DFT results

Formula & System & Method & Remark & Result \\
\hline
Al on Hf's site in a stack of monoclinic HfO2(010) between TiN(001) electrodes & 8.5 Å from the electrode's outer plane at interface 1, in the monoclinic HfO2, at a site bonded to 7 O, 9.4×10¹³ per cm² & HSE06 & one site in one model & charge state adopted at the electrode's Fermi energy -1 e; number of electrons transferred from the defect to the electrode (Bader) -0.48; shortest bond length of the Al atom, to O 1.83 angstrom; Bader charge on Al 2.58 e \\
V_O defect in the TiN(001)–a-Al$_2$O$_3$–TiN(001) sandwich & in the a-Al$_2$O$_3$ dielectric, 5.3 Å from the terminating plane of the electrode at interface 2, first shell of 3 Al, density per area 8.6×10¹³ cm⁻² & LAK & one site in one model & charge state adopted at the electrode's Fermi energy 0.00 e \\
interstitial H in a stack of amorphous ZrO$_2$ between TiN(001) electrodes with 5.2 extra O per nm² & at interface 1, 8.1 Å from the electrode's outer plane, in amorphous ZrO$_2$, 8.6×10¹³ per cm² & r2SCAN & one site in one model & charge state adopted at the electrode's Fermi energy 1 e; number of electrons transferred from the defect to the electrode (Bader) 0.33; Bader charge on H 0.58 e; shortest bond length of the H atom, to O 0.970 angstrom \\
O vacancy (V_O) in an MIM stack of amorphous Al$_2$O$_3$ with TaN(001) electrodes, 4.8 more O atoms/nm² & in the a-Al$_2$O$_3$ dielectric, 7.8 Å from the terminating plane of the electrode at interface 2, first shell of 3 Al, density per area 8.0×10¹³ cm⁻² & r2SCAN & one site in one model & charge state adopted at the electrode's Fermi energy 0.00 e; number of electrons transferred from the defect to the electrode (Bader) -0.01; shortest Al···Al distance across the vacancy site 2.82 angstrom \\
H on O's site in a stack of amorphous Al$_2$O$_3$ between Mo(110) electrodes with 6.2 more O per nm² & in the a-Al$_2$O$_3$ dielectric, 9.1 Å from the terminating plane of the electrode at interface 1, first shell of 3 Al, density per area 8.9×10¹³ cm⁻² & HSE06 & one site in one model & charge state adopted at the electrode's Fermi energy 1 e; number of electrons transferred from the defect to the electrode (Bader) 0.48; shortest bond length of the H atom, to Al 1.62 angstrom; Bader charge on H -0.77 e \\
an O vacancy in a stack of amorphous HfO2 between W(110) electrodes with 6.2 more O per nm² & 8.0 Å from the electrode's outer plane at interface 2, in the amorphous HfO2, at a site bonded to 3 Hf, 8.8×10¹³ per cm² & HSE06 & one site in one model & charge state adopted at the electrode's Fermi energy 0.00 e; number of electrons transferred from the defect to the electrode (Bader) -0.01; shortest Hf···Hf distance across the vacancy site 3.36 angstrom \\
Al-for-Si substitution in the Ru(0001)/a-SiO$_2$/Ru(0001) stack (excess O: 1.1 nm⁻²) & in the a-SiO$_2$ dielectric, 8.4 Å from the terminating plane of the electrode at interface 1, first shell of 4 O, density per area 10.5×10¹³ cm⁻² & LAK & one site in one model & charge state adopted at the electrode's Fermi energy -1 e; number of electrons transferred from the defect to the electrode (Bader) -0.55; Bader charge on Al 2.60 e \\
Al on Zr's site in a stack of orthorhombic Hf0.5Zr0.5O2 between W(001) electrodes & 8.0 Å from the electrode's outer plane at interface 2, in the orthorhombic Hf0.5Zr0.5O2, at a site bonded to 7 O, 7.5×10¹³ per cm² & r2SCAN & one site in one model & charge state adopted at the electrode's Fermi energy -1 e; number of electrons transferred from the defect to the electrode (Bader) -0.22; Bader charge on Al 2.60 e; shortest bond length of the Al atom, to O 1.92 angstrom \\
Al_Hf in the Mo(110)/m-HfO$_2$(010)/Mo(110) stack & interface #1, 10.4 Å from the electrode's outermost atomic layer, in the monoclinic phase of HfO$_2$, CN = 7 (O), 9.4×10¹³/cm² & r2SCAN & one site in one model & charge state adopted at the electrode's Fermi energy -1 e; number of electrons transferred from the defect to the electrode (Bader) -0.22; Bader charge on Al 2.60 e; shortest bond length of the Al atom, to O 1.85 angstrom \\
interstitial H in a stack of amorphous HfO2 between Pt(111) electrodes & 8.9 Å from the electrode's outer plane at interface 1, in the amorphous HfO2, 9.9×10¹³ per cm² & LAK & one site in one model; run without spin & charge state adopted at the electrode's Fermi energy 1 e; number of electrons transferred from the defect to the electrode (Bader) 0.46; Bader charge on H 0.58 e \\